DFT results

BaGaPO (P3m1, trigonal) by ωB97X => calculated smallest direct gap 6.848 eV
Sn2Se (P63/mmc) by PBEsol => E_form -0.2 eV/atom